DFT results

Q: What does SCAN+rVV10 give for Ga1 In5 Rh4 Ru2 (I4mm) (+2% uniaxial strain parallel to [110])?
A: The theoretical band gap is 0.0 eV.

Task: estimate the TPSS result for Au3 Cu1 (P4/mmm).
Answer: formation energy 0.0 eV/atom
As measured, Au3 Cu1 (phase not stated) has a formation enthalpy of -16.1 kJ/mol (298 K).

Task: estimate the PBEsol result for Mg3 S3 Se1 Zn1 (P3m1).
Answer: volume 23 Å³/atom

Q: What does PET-OMAD-S (machine-learned potential) give for Al2 P4 Sn1 Zn1 (I-42m) (remark: without LO-TO splitting)?
A: The highest zone-center phonon frequency is 420 cm-1.

Task: estimate the TM result for Al4BP5 (R3m) (remark: doubtful: it includes the strain energy of another functional's geometry).
Answer: formation energy -0.3 eV/atom

Task: estimate the optB88-vdW result for LaCu2Ga3 (P6/mmm).
Answer: density of states within about 0.2 eV of the Fermi level 0.331 states/eV per atom

Task: estimate the LDA result for Ca1 Li1 P1 (P6_3/mmc).
Answer: mean electron effective mass 0.49 m_e

Task: estimate the PBEsol+SOC result for Cs1 Er1 S2 (R-3m) (+1.2% (0001) biaxial strain).
Answer: theoretical band gap 0.0 eV